BiBeCl₅ (P2₁/c)
functional: r²SCAN+rVV10
volumetric mass density: 3.60 g/cm^3
signed distance to the hull of all other phases (positive above): 38 meV per atom
E_coh: 3.25 eV per atom

KMg4As2P (R-3m)
functional: r²SCAN+rVV10
volumetric mass density: 2.73 g/cm^3
signed distance to the hull of all other phases (positive above): 40 meV per atom
E_coh: 3.01 eV per atom

TiAu4 (I4/m)
functional: PBE
volumetric mass density: 16.00 g/cm^3
signed distance to the hull of all other phases (positive above): -24 meV per atom
E_coh: 3.79 eV per atom
D(EF): 0.51 per eV per atom

Cs₃Rb₂OBr₃ (P4/mmm)
functional: r²SCAN+rVV10
volumetric mass density: 3.76 g/cm^3
E_coh: 2.98 eV per atom

MgMnNiGa (F-43m)
functional: PBE
volumetric mass density: 6.09 g/cm^3
signed distance to the hull of all other phases (positive above): 169 meV per atom
E_coh: 3.28 eV per atom
D(EF): 0.62 per eV per atom

PoTe (P3₂21)
functional: r²SCAN+rVV10
volumetric mass density: 7.81 g/cm^3
signed distance to the hull of all other phases (positive above): -3 meV per atom
E_coh: 2.50 eV per atom

NaRuO3 (R-3)
functional: r2SCAN
volumetric mass density: 4.66 g/cm^3
signed distance to the hull of all other phases (positive above): -23 meV per atom
E_coh: 4.59 eV per atom

La2O2Se (P-3m1)
functional: PBE
volumetric mass density: 6.17 g/cm^3
signed distance to the hull of all other phases (positive above): -102 meV per atom
E_coh: 6.56 eV per atom

K₂HgPdF₆ (Fm-3m)
functional: r2SCAN
volumetric mass density: 4.88 g/cm^3
E_coh: 3.26 eV per atom

zinc orthosilicate (I-42d)
functional: r2SCAN
volumetric mass density: 4.67 g/cm^3
signed distance to the hull of all other phases (positive above): 15 meV per atom
E_coh: 4.96 eV per atom
expt.: Zn2SiO4 (willemite, R-3): density 4 g/cm³ (specific gravity of mineral)

Ba₃Hf₂SnO₉ (P6₃/mmc)
functional: r2SCAN
volumetric mass density: 7.64 g/cm^3
signed distance to the hull of all other phases (positive above): 63 meV per atom
E_coh: 6.38 eV per atom

Rh₂AlPb (P6₃/mmc)
functional: r2SCAN
volumetric mass density: 10.59 g/cm^3
signed distance to the hull of all other phases (positive above): 244 meV per atom
E_coh: 4.74 eV per atom
D(EF): 0.41 per eV per atom

RaIr₄B₄ (P4₂/n)
functional: r2SCAN
volumetric mass density: 13.95 g/cm^3
signed distance to the hull of all other phases (positive above): 62 meV per atom
E_coh: 6.42 eV per atom
D(EF): 0.45 per eV per atom

MnNi6Ge4Si2 (P6/mmm)
functional: r2SCAN
volumetric mass density: 7.66 g/cm^3
signed distance to the hull of all other phases (positive above): 77 meV per atom
E_coh: 4.60 eV per atom
D(EF): 0.28 per eV per atom

Co₃Ni (I4/mmm)
functional: r2SCAN
volumetric mass density: 9.14 g/cm^3
signed distance to the hull of all other phases (positive above): 17 meV per atom
E_coh: 4.71 eV per atom
D(EF): 0.67 per eV per atom

CrTiO₄ (Cmmm)
functional: PBE
volumetric mass density: 4.45 g/cm^3
signed distance to the hull of all other phases (positive above): 60 meV per atom
E_coh: 6.07 eV per atom
D(EF): 0.23 per eV per atom

Lu4Co3 (I-43d)
functional: r2SCAN
volumetric mass density: 10.95 g/cm^3
signed distance to the hull of all other phases (positive above): 238 meV per atom
E_coh: 4.44 eV per atom
D(EF): 0.67 per eV per atom

GaCrSe₃ (Pnma)
functional: r2SCAN
volumetric mass density: 4.93 g/cm^3
signed distance to the hull of all other phases (positive above): -26 meV per atom
E_coh: 3.58 eV per atom

diarsenic trioxide (P4₁22)
functional: r²SCAN+D4
volumetric mass density: 4.74 g/cm^3
signed distance to the hull of all other phases (positive above): 172 meV per atom
expt.: As2O3 (arsenolite, Fd-3m): density 3.87 g/cm³ (298 K, X-ray density)

CsLaTe₂ (R-3m)
functional: r²SCAN+rVV10
volumetric mass density: 5.10 g/cm^3
signed distance to the hull of all other phases (positive above): -110 meV per atom
E_coh: 4.26 eV per atom

TaPt₃ (Pmmn)
functional: PBE
volumetric mass density: 19.98 g/cm^3
signed distance to the hull of all other phases (positive above): -94 meV per atom
E_coh: 6.91 eV per atom
D(EF): 0.57 per eV per atom

sperrylite (platinum diarsenide)
functional: r2SCAN
volumetric mass density: 10.56 g/cm^3
E_coh: 4.40 eV per atom
expt.: density 10.6 g/cm³ (sperrylite)

zirconium(IV) molybdate (P-3m1)
functional: r2SCAN
volumetric mass density: 3.71 g/cm^3
signed distance to the hull of all other phases (positive above): 6 meV per atom
E_coh: 6.14 eV per atom
expt.: ZrMo2O8 (monoclinic, C2/c): density 4.771 g/cm³ (powder, X-ray density, X-ray diffraction)

TlSbSe₂ (P2₁/c)
functional: r2SCAN
volumetric mass density: 6.74 g/cm^3
signed distance to the hull of all other phases (positive above): -15 meV per atom
E_coh: 2.81 eV per atom